Computed values

BEEF-vdW predicts that tetragonal OsRh₂Ta [P4/mmm, No. 123] has an E_form of -0.41 eV per atom. MACE-MPA-0 (machine-learned potential) predicts that cubic ordered Mg₀.₇₅Cd₁.₂₅C [P4̄3m, No. 215] has an E_form of 0.78 eV per atom. hybrid DFT (HSE06) predicts that Bi4O4TeS [Cmmm] has an E_form of -0.83 eV per atom. PET-OMAD-S (machine-learned potential) gives cubic RuTa₃ [Pm3̄n, No. 223] an E_form of -0.24 eV per atom. DFT (r2SCAN) predicts that trigonal CHf₂N₅Ti₄ [P3m1, No. 156] has an E_form of -1.77 eV per atom. DFT (LDA) predicts that orthorhombic CdCu₂S₂Se₂Sn [Fmm2, No. 42] (remark: doubtful: it includes the strain energy of another functional's geometry) has an E_form of -0.36 eV per atom. DFT-PBEsol predicts that tetragonal Al₆NbPt₄Ta [I4/mmm, No. 139] has an E_form of -0.73 eV per atom. r2SCAN+D3(BJ)-ATM gives monoclinic AgGeO₅Ta [C2/c, No. 15] (remark: doubtful: it includes the strain energy of another functional's geometry) an E_form of -2.08 eV per atom. DFT-PBEsol gives Zr2CrMnFe2 [C2/m] an E_form of -0.22 eV per atom. optB88-vdW gives hexagonal LaMgSn [P6₃/mmc, No. 194] (remark: doubtful: it includes the strain energy of another functional's geometry) an E_form of -0.55 eV per atom. PET-OMAD-S (machine-learned potential) gives orthorhombic ordered PtSi₀.₅Ge₀.₅ [Pmc2₁, No. 26] an E_form of -0.61 eV per atom. vdW-DF-cx predicts that tetragonal CuRh₂Zr [P4/mmm, No. 123] has an E_form of -0.61 eV per atom. DFT-PBEsol predicts that tetragonal CaHg₂Se₅Zn₂ [I4̄m2, No. 119] has an E_form of -0.65 eV per atom. hybrid DFT (HSE06) gives tetragonal Ge₂HfNb₂Zr [I4mm, No. 107] an E_form of -0.78 eV per atom. DFT-PBEsol predicts that PdNiGa [P4/nmm] has an E_form of -0.47 eV per atom. PET-OMat-S (machine-learned potential) predicts that trigonal AlBP₂ [P3m1, No. 156] has an E_form of -0.24 eV per atom. RPA@r2SCAN gives tetragonal CGa₂O [I4̄2d, No. 122] an E_form of -0.77 eV per atom. RPA@r2SCAN gives trigonal CTi₆ [P3̄1m, No. 162] an E_form of -0.25 eV per atom. PET-MAD-S 1.6+D3(BJ) (machine-learned potential) predicts that monoclinic Cl₂Cs₂H₄K₃Na [C2, No. 5] has an E_form of -0.93 eV per atom. PET-OMat-S (machine-learned potential) gives tetragonal Co₂Fe₈GeSn [I4/mmm, No. 139] an E_form of 0.06 eV per atom. DFT (r2SCAN) gives orthorhombic AsIn₅N₂P₂ [Imm2, No. 44] an E_form of -0.14 eV per atom. DFT (LDA) predicts that trigonal PtSe₂Te₂Zr [P3m1, No. 156] has an E_form of -0.76 eV per atom. DFT (LDA) gives rhombohedral B₂PSb [R3m, No. 160] an E_form of 0.11 eV per atom. r2SCAN+rVV10 predicts that cubic AlNiSn [F4̄3m, No. 216] has an E_form of -0.36 eV per atom.